Calculated properties

1. H atom transfer from adsorbed CH₃N(CH₃)CH₂CHN(CH₃)CH₃ to the Si-terminated NiSi₂(111) surface, leaving CH₃N(CH₃)CH₂CHN(CH₂)CH₃*: rev-vdW-DF2 (remark: not checked against measurements) reaction energy (each species adsorbed separately) 0.22 eV
2. isolated system of one neutral magnesium atom and one neutral yttrium atom, lowest electronic state found, positive when Y carries the partial positive charge: scalar-relativistic r2SCAN dipole moment (1.1 Å apart) 3.52 D, dipole moment (1.2 Å apart) 3.39 D, dipole moment (1.3 Å apart) 3.41 D, dipole moment (1.4 Å apart) 3.56 D, dipole moment (1.5 Å apart) 3.73 D, dipole moment (1.6 Å apart) 3.87 D
3. amorphous Si3N4, reaction Si-N + HF → Si-F + H-N of one molecule with one Si-N bond, at one 1.75 Å bond picked as typical, with the attacked Si bonded to 4 N, and the leaving N to 3 Si at angles of 113° and 123° to the bond: r2SCAN+rVV10 (remark: a learned potential made the glass; the molecule splits at another bond first; the attacked bond doesn't fully break) calculated gap of the cell at Γ (in the product) 3.36 eV
4. 4H-SiC, Si-site B adjacent to C-site F, 4H, q = +2, Si site (4 × C at 1.88–1.89 Å) + C site (4 × Si at 1.88–1.90 Å): r²SCAN (remark: such values missed their lab check) initial-state C 1s binding-energy shift from the perfect crystal (one atom 2.1 Å from the defect's centre) 0.82 eV, initial-state C 1s binding-energy shift from the perfect crystal (mean over 2 atoms 2.2 Å from the defect's centre) 0.88 eV, initial-state Si 2p binding-energy shift from the perfect crystal (mean over 2 atoms 2.6 Å from the defect's centre) 1.83 eV, initial-state Si 2p binding-energy shift from the perfect crystal (one atom 2.8 Å from the defect's centre) 1.72 eV, initial-state C 1s binding-energy shift from the perfect crystal (one atom 3.1 Å from the defect's centre) 1.04 eV, initial-state C 1s binding-energy shift from the perfect crystal (mean over 2 atoms 3.2 Å from the defect's centre, the lower in value of 2 sorts there) 0.95 eV
5. gas-phase ion-pair formation e⁻ + InMe(hfac) → InMe⁺ + hfac⁻ + e⁻, hfac: hexafluoroacetylacetonato: B2GP-PLYP-D3(BJ)//ωB97X-D3(BJ) (remark: not checked against measurements) thermochemical threshold energy at 0 K 6.03 eV
6. InGaZnO₄ quenched into the amorphous state at 3 K ps⁻¹, Zn atom (bonded to 4 O; to 5 O without the defect; 2.18 Å from the defect) at an O vacancy (charge +2; the missing O was bonded to 1 In, 1 Ga and 2 Zn; nearest metals Zn at 2.1 Å, Zn at 2.2 Å, Ga at 2.2 Å, In at 2.3 Å and Ga at 2.9 Å): LAK on r2SCAN geometries (remark: such values missed their lab check; a learned potential made the glass) quadrupole coupling C_Q of ⁶⁷Zn -21.6 MHz
7. a-In-Ga-O (cation ratio In:Ga = 2:1), O atom (bonded to 2 In and 2 Ga; 3.12 Å from the defect) at an O vacancy holding one H (charge +1; as H on metal; the missing O was bonded to 2 In and 1 Ga; nearest metals Ga at 1.9 Å, In at 2.0 Å, In at 2.1 Å, Ga at 3.4 Å and In at 3.6 Å): HSE06 on r2SCAN geometries (remark: such values missed their lab check; a learned potential made the glass) quadrupole coupling C_Q of ¹⁷O 3.15 MHz
8. diamond cubic Si, Be substitutional, spin-polarized, total moment 1 μB at charge state -1 and 0 μB at charge state -2: HSE (remark: from an extrapolated curve; such barriers missed their lab check, and real ones can be far lower) Marcus capture barrier (electron capture at charge -1) 0.65 eV, classical capture barrier from the configuration-coordinate curves (hole capture at charge -2) 0.22 eV, Marcus capture barrier (hole capture at charge -2) 0.13 eV
9. gas-phase dissociation PGMEA⁻ (in loosely held pieces) → CH3OCH2C(CH3)OC(O)CH3⁻ (as loosely held pieces) + H, parent molecule: 1-methoxy-2-propyl acetate: ωB97M-V//ωB97X-D3(BJ) (remark: not checked against measurements; the ion is at best metastable) dissociation energy at 0 K 2.67 eV
10. the reaction SiC* → C* + Si* on Al-terminated RuAl(100): harmonic transition-state theory on RPBE//rev-vdW-DF2 log10 of the forward rate constant in s⁻¹ (200 °C) 5.5, log10 of the forward rate constant in s⁻¹ (300 °C) 6.8, log10 of the forward rate constant in s⁻¹ (400 °C) 7.8, log10 of the backward rate constant in s⁻¹ (300 °C, per site at unit coverages) 6.1
11. surface reaction Rh(CH₂CHCH₂)(CH₂CCH₂)(a) → Rh(CH₂CHCH₂)(a) + CH₂CCH₂(a) on Si-terminated MnP-structured RhSi(011) (axes b < a < c): harmonic transition-state theory on rev-vdW-DF2 (remark: this method missed its lab check on barriers) log10 of the forward rate constant in s⁻¹ (200 °C) 3.4, log10 of the forward rate constant in s⁻¹ (300 °C) 5.1, log10 of the forward rate constant in s⁻¹ (400 °C) 6.3, log10 of the backward rate constant in s⁻¹ (300 °C, per site at unit coverages) 5.0
12. normal-density amorphous SiO₂ generated by bond switching, one N2 molecule, static, min.-energy site, 1 cell, d(center–nearest atom) = 3.06 Å in pristine glass, min. contact d(N···O) = 2.94 Å: r2SCAN+rVV10 (remark: the glass is a bond-switching model) Bader charge of the molecule -0.02 e, bond length in the molecule 1.112 Å, largest displacement of an atom of the glass 0.08 Å, strain energy of the glass 0.01 eV